Q: What does DFT (r2SCAN) give for the 193Ir Mössbauer spectrum of cubic ZrIrPdGa [F-43m, #216]?
A: The Ir isomer shift δ (vs. Ir metal) is 0.91 mm/s and the electric quadrupole splitting at the iridium nucleus is 0.00 mm/s.

Q: What does DFT (r2SCAN) give for the 193Ir Mössbauer spectrum of Ni14IrZn [Amm2]?
A: The Ir isomer shift δ (vs. Ir metal) is 0.93 mm/s.

Task: estimate the DFT (r2SCAN) result for the 193Ir Mössbauer spectrum of tetragonal Sc3HfIr4 [I4/mmm, #139].
Answer: Ir isomer shift δ (vs. Ir metal) 1.20 mm/s